Computed values

Within HSE06, an O atom (bonded to 1 H at 1.03 Å and 1 Si at 1.58 Å with an angle of 126°; bonded to the added H; 1.5 Å into the amorphous SiO2 from the interface at the C face (000-1) of 4H-SiC) at interstitial H (charge -1; 0.7 Å into the amorphous SiO2 from the interface at the C face (000-1) of 4H-SiC) in a stack of nitrided SiO2 film on the polar 4H-SiC surfaces (remark: one small model of the interface; the H stays a proton, with its electrons on the stack's own atoms) is found to have a q_O (IAO, ground state) of -0.89 e.

Within optB88-vdW//r²SCAN+rVV10, the reaction Hf(NMe2)4 → C8H23HfN4* + H* (by C-H scission; Hf(NMe2)4 = tetrakis(dimethylamido)hafnium) at a full inhibitor layer of trimethylamine (bound by NMe3 → C3H8N* + ½ H2; 3.2 per nm²) on bare Ru(0001) (1.57 nm² cell) (remark: not checked against measurements) is found to have a TS energy relative to separated reactants of 0.48 eV, an activation energy from the adsorbed state of 1.44 eV, an increase in TS energy caused by the inhibitor, relative to the uninhibited surface, each at its best site of 3.21 eV and a reaction energy to the adsorbed products, relative to the separated reactants of -0.02 eV.

Within r2SCAN, an In atom (neighbours O at 2.09, 2.14, 2.18, 2.26 and 2.31 Å; nearest metal Ga at 3.18 Å; 2.24 Å from the defect) at an O vacancy (charge +1; the missing O was bonded to 2 In and 1 Ga; nearest metals Ga at 1.8 Å, In at 2.2 Å, In at 2.6 Å, In at 3.2 Å and In at 3.4 Å) in amorphous In-Ga-O with In:Ga = 2:1 (remark: a learned potential made the glass; it may ionize in a larger cell; this form is never the stable one in HSE06) is found to have a s-projected atomic spin population (PAW sphere) of 0.026 electrons, an α minus β p-electron population in the atom's PAW sphere of 0.019 electrons and a d-orbital spin population in the atom's PAW sphere of 0.008 electrons.

Within r2SCAN, gallium(III) nitride (P63mc) (WZ, uniaxial strain ⊥ (0001), laterally clamped) is found to have a strain energy at 1.2% tensile strain of 1.9 meV atom⁻¹, a strain energy at 3% tensile strain of 12.2 meV atom⁻¹, a strain energy at 6% tensile strain of 47.1 meV atom⁻¹, a strain energy at 9% tensile strain of 100.6 meV atom⁻¹, a strain energy at 12% tensile strain of 166.9 meV atom⁻¹ and a strain energy at 13% tensile strain of 189.6 meV atom⁻¹.